At the MS-PBEl level, BaMgBiH in No. 156 (remark: doubtful: it includes the strain energy of another functional's geometry) shows a ΔE_f of -0.67 eV per atom.